Calculated properties

| Compound | Symmetry | Method | Remark | Energy of formation [eV/atom] |
|---|---|---|---|---|
| Ta4Se3S5 | R3m | LDA | doubtful: it includes the strain energy of another functional's geometry | -1.05 |
| GaAlAsBi | Pmn21 | rev-vdW-DF2 | - | -0.09 |
| orthorhombic CsPbBr3 | - | LDA | - | -1.62 |
| ZrPt2Se4Te2 | Cm | rev-vdW-DF2 | - | -0.61 |
| Cr2NiCu | P4/mmm | HSE06 | doubtful: it includes the strain energy of another functional's geometry | 0.35 |
| ZrGe2 | P4/nmm | PET-OMAD-S (machine-learned potential) | - | -0.50 |
| β-CuCNS | R3m | PET-OMat-S (machine-learned potential) | - | 0.09 |
| D022 VPd3 | I4/mmm | r2SCAN | - | -0.27 |
| ZnSnF6 | R-3 | RPA@r²SCAN | doubtful: it includes the strain energy of another functional's geometry | -2.61 |
| TiPt7 | P-6m2 | r²SCAN+rVV10 | doubtful: it includes the strain energy of another functional's geometry | -0.41 |
| TiFe2Cd | P4/mmm | MS1 | doubtful | -0.01 |
| Fe2CoAlC | P4/mmm | HSE06 | doubtful | 0.02 |
| Fe6CoPt2Mn | P4mm | PBEsol | - | -0.04 |
| V2MoSi5C8 | R3m | BEEF-vdW | doubtful: it includes the strain energy of another functional's geometry | 0.03 |
| Ti2RhAl3 | Cmmm | N12 | doubtful: it includes the strain energy of another functional's geometry | -0.57 |
| CO2 | R-3c | PBEsol | doubtful: it includes the strain energy of another functional's geometry | -1.25 |
| Ga4N2AsSb | P3m1 | PBEsol | - | -0.12 |
| Pd5InSb | P4/mmm | revTPSS | doubtful: it includes the strain energy of another functional's geometry | -0.48 |
| Cr2AsTe6 | P-31m | LDA | - | -0.06 |
| Hf4Sb2AsP | P-3m1 | r²SCAN+SOC | - | -1.01 |
| FeRuPtAu5 | Pmm2 | HSE06 | - | 0.09 |
| RbCd4Bi3 | P4/mmm | MACE-MPA-0 (machine-learned potential) | - | -0.12 |
| GaAl6N4As3 | R3m | BEEF-vdW | doubtful: it includes the strain energy of another functional's geometry | -0.44 |
| Ni7AuAl4 | Pm | r2SCAN | - | -0.46 |